Simulation summary

Cd₂RbCsF₆ [Fm-3m, cubic] by mBJ (remark: doubtful) → hole eff. mass (directional harmonic avg.) 1.287 m0
TaAlC₂ [P3m1, trigonal] by PET-OMat-S (machine-learned potential) → VRH shear modulus G 49.52 GPa, Young's modulus E in the Hill approximation 136.8 GPa, C11 283.3 GPa, C12 224.4 GPa, C13 113.5 GPa, C33 276.9 GPa
Ti₂SrBaO₆ [Fm-3m, cubic] by PBEsol → average volume per atom 12.2 Å3/atom
LiInIr4O8 [F-43m] by PET-MAD-S 1.6 (machine-learned potential) → average volume per atom 12.0 Å3/atom
SiGe [R-3m, rhombohedral], +0.75% (0001) biaxial strain by PBEsol → computed energy band gap 0.38 eV [experiment: Si0.5Ge0.5 (alloy, amorphous): optical gap 1.45 eV (film, hydrogenated a-Si,Ge:H, about 50 at.% Ge, glow discharge, Tauc plot)]
Al₂TeSe [R3m, rhombohedral] by MACE-MPA-0+D3(BJ) (machine-learned potential) → lowest zone-centre optic mode frequency (negative when imaginary) 59.12 1/cm
MoTa [Pm-3m, cubic], strained +5.4% in shear between [001] and [110] by PBEsol → average distance from each atom to its closest neighbor 2.699 Å, shortest bond length from Mo to its first coordination sphere 2.699 Å, longest Mo–X distance (X = first-shell neighbor) 2.839 Å
Al₂InScO₆ [R3, rhombohedral], +2% (10-10) biaxial strain by SevenNet-0 (machine-learned potential) → ΔE vs. the undeformed cell 7.040 meV atom⁻¹, average in-plane stress (tensile positive) 5.352 GPa
As₄Se₄BrClI₂, two-dimensional crystal, +2.25% uniaxial strain along the shortest lattice vector by TPSS → valence band maximum below the vacuum level 5.41 eV
TaScBa₂O₆ [Pmm2, orthorhombic] by MACE-MPA-0+D3(BJ) (machine-learned potential) → average volume per atom 14.3 Å3/atom
chalcopyrite GaCuS₂, relaxed from the Cc phase by r2SCAN → E − E(I-42d) 0.000 meV atom⁻¹
CdPbRb₂F₆ [P4/mmm, tetragonal] by PET-MAD-S 1.6 (machine-learned potential) → average volume per atom 19.7 Å3/atom